Calculated properties

LDA run on polar orthorhombic (Pca21) ZrO2 with Gd on 6.25% of the cation sites and compensating vacancies on 1.56% of the O sites, (111) film, biaxial strain ε = 0%, one Zr30Gd2O63 quasirandom cell, lowest-lying unconstrained +P to −P path found, 32 f.u. (remark: not checked against measurements) finished: polarization reversal barrier = 14.4 meV per formula unit
PBEsol ΔSCF on r2SCAN+rVV10 geometries run on bare W(110), O atom (bonded to C, and to W of the surface) of intact adsorbed Mo(CO)6, coverage 0.88 per nm² (remark: its lab check passed, but had no case like this; at best metastable, as a reacted form is lower) finished: O 1s binding energy (referenced to the Fermi level, calibrated to one measured line) = 530.80 eV